{"compound": "diamond-cubic germanium", "system": "Sb–vacancy pair (E center) (Sb_Ge–V_Ge), at the measured lattice, charge -1, spin 1, about C3v symmetry, nucleus: Ge with 4 Ge at 2.45 to 2.50 Å, 2.5 Å from the atom with the most spin, mean of 6 alike", "method": "r2SCAN on HSE06 geometries", "remark": "the ground state is unsure; probably depends on the cell's size", "Voronoi spin population of the atom [electrons]": 0.052}
{"compound": "gas-phase reaction Hf(CH3O)3Cp + SiH(OSiH3)3 → Hf(Si(OSiH3)3)(CH3O)3 + CpH", "system": "second reactant: a molecular model of a hydride; surface modeled: silica", "method": "ωB97X-D3(BJ)", "r(Hf–Si) for the bond formed in the first product [angstrom]": 2.72, "Hf-Si Mayer BO (bond formed, product 1)": 0.90, "q_Hf (Hirshfeld, product 1) [e]": 0.74, "r_H–C (new bond in product 2) [angstrom]": 1.11, "MBO(H–C) for the new bond in the second product": 0.92}